Calculated properties

When hexagonal LiWN2 (#194) is calculated with r2SCAN (remark: the magnetic order is undecided), the largest site-resolved magnetic moment is 0.16 μ_B, the μ_0M_s is 0.15 T and the magnitude of the spin polarization at the Fermi level is 51 %.